Computed values

## GaAlN2 [P3m1], P3m1 order with 17% unlike pairs
SCAN results
remark: doubtful: it includes the strain energy of another functional's geometry
energy relative to the P3m1 ordering with 33% unlike pairs: -0.075 meV per atom

## ordered Mg0.5Zn0.5O [P3m1], P3m1 configuration, 17% heteroatomic pairs
rigid-ion Morse (force field) results
energy relative to the P3m1 ordering with 33% unlike pairs: 0.168 meV per atom